Simulation summary

cubic Ir(111)/trigonal Nd₂O₂S(0001) by r2SCAN+rVV10 (remark: this method failed a lab check: work of separation) => work of separation 1.41 J m-2
hexagonal BN(0001)/cubic Cs₂PtCl₆(111) by r2SCAN+rVV10 => work of separation 0.309 J m-2, closest atomic contact across the interface 3.36 angstrom, interface dipole potential -0.00138 eV